{"formula": "orthorhombic perovskite PbZrO₃", "sg": "Pbam", "case": "cadmium-on-zirconium substitution", "xc": "r2SCAN", "remark": "this charge state isn't settled", "distance from the Cd atom to its nearest neighbour, O (charge 0) [Å]": 2.20, "displacement of the Cd atom from the lattice site (charge 0) [Å]": 0.17, "distance from the Cd atom to its nearest neighbour, O (charge -2) [Å]": 2.19, "displacement of the Cd atom from the lattice site (charge -2) [Å]": 0.12}